Phosphorus substituting for carbon (P_C) in CGe4Si4Sn in I-4m2, #119 (site fraction 1/5) was studied in r2SCAN, where its a equals 3.862 Å, its c equals 27.26 Å, its doped-site bond distance d_avg, averaged over the 4 nearest neighbours equals 2.489 Å and its volumetric strain based on volume per atom equals 1.796 %.
Neutral tellurium on the copper site (Te_Cu) in CaCuS2ScTe in Cmcm, #63 (36-atom cell, μ_i = μ_i(pure element)) was studied in LDA (remark: doubtful: it includes the strain energy of another functional's geometry), where its formation enthalpy equals 3.10 eV.